compound; space group; system; method; remark; formation energy relative to the most stable O site in the extreme Al-rich limit, where a native defect has zero formation energy [eV]; formation energy relative to the most stable O site in the extreme Ta-rich limit, where a native defect has zero formation energy [eV]; defect formation energy relative to the lowest-energy O site, with chemical potentials halfway between their extremes [eV]
Al₃Ta; I4/mmm; interstitial oxygen atom complexed with an aluminum vacancy defect (Oᵢ–Vac_Al), vacancy on the 4d Al site, D022 structure; r2SCAN; not checked against measurements; 3.63; 0.77; 1.98